First-principles data

Compound & System & Method & Remark & Result \\
\hline
a free-standing (101) film of 4 cation layers cut from anatase (I41/amd) TiO2 & 2×1 cell, with 2 × (O replaced by NH) on each face per 39 Å² cell & one-shot HSE06 on r2SCAN+rVV10 orbitals and geometries & not checked against measurements; sensitive to the arrangement of H; one-shot gaps come out too wide in this compound; the k-mesh can miss a band edge & E$_{vac}$ − E$_{CBM}$(bulk) averaged over both faces 3.08 eV \\
gas-phase dissociative electron attachment e⁻ + NMe2Pr → CH3NCH2CH2CH3⁻ + CH3 & parent molecule: N,N-dimethylpropylamine & r2SCAN-D4//ωB97X-D3(BJ) & not checked against measurements & thermodynamic threshold (T = 0 K) 2.30 eV \\